Computed values

| Crystal | Space group | System | Functional | Remark | Result |
|---|---|---|---|---|---|
| Ge2SiN4 | I-42d | neutral Li(i) defect, 28-atom cell, μ_i = μ_i(pure element) | SCAN | doubtful: it includes the strain energy of another functional's geometry | defect formation energy 3.20 eV |
| ordered ScIn0.5Ga0.5O3 | P-3m1 | (10-10) facet, 8.7 Å thin film | HSE06 | - | E_vac − E_VBM 6.84 eV |